Formula, Space group, System, Method, Enthalpy relative to the fluorite phase [meV atom⁻¹]
anatase TiO2, I41/amd, at 6 GPa, PBE, -223.4